Calculated properties

r2SCAN gives Pd4Au2Sn [P1] a 4d orbital population per Pd atom (occupied states) of 9.4, an occupied Pd 4d band centre relative to E_F of -2.59 eV, a 5d orbital population per Au atom (occupied states) of 9.7, an occupied Au 5d band centre relative to E_F of -4.26 eV, a 5s orbital population per Sn atom (occupied states) of 1.4 and an occupied Sn 5s band centre relative to E_F of -8.01 eV.
r2SCAN+U predicts that ferric phosphate (FePO₄) [Cmcm] has an electron effective mass of 11.00 m_0.
r2SCAN predicts that WZ gallium arsenide has an electron effective mass of 0.07 m_0. When GaAs (phase not stated) is measured, the electron mass is 0.067 m_e (isotropic).
r2SCAN gives IrRhRuTi [Pmmm] a plasma frequency of 6.65 eV, an rms band velocity at the Fermi level of 4.77 ×10⁵ m/s, a ρλ of 5.91 ×10⁻¹⁶ Ω m², a smallest principal plasma frequency of 6.33 eV, a maximum plasma energy ħω_p of 6.85 eV and a resistivity scaling figure of merit ρλ for the best axis of 5.52 ×10⁻¹⁶ Ω m².
r2SCAN predicts that La2Pd4Sb3As [P-4m2] has an As quadrupolar coupling constant C_Q (absolute value) of 87.9 MHz and a highest zero-field quadrupole resonance frequency of the As nuclei of 43.9 MHz.
r2SCAN gives CaSnO3 [I4/mcm] an E_above_hull of 66 meV per atom, an atomisation energy per atom of 5.21 eV atom⁻¹, a ρ_calc of 5.48 g cm⁻³ and a ΔE_f with SOC of -2.429 eV atom⁻¹. Measurements on CaSnO3 (perovskite type, Pnma) find a density of 5.572 g/cm³ (X-ray cell volume).
r2SCAN predicts that LiPtSnY [F4̄3m] has an E_above_hull of 0.0 meV per atom, an atomisation energy per atom of 4.65 eV atom⁻¹, a ρ_calc of 9.03 g cm⁻³ and a ΔE_f with SOC of -0.979 eV atom⁻¹.
r2SCAN gives Au₄MnPd₄ [I4/mmm] a spectral width of the hyperbolic regime of 0.00 eV and an average interband ε₂ between 800 and 2500 nm of 24.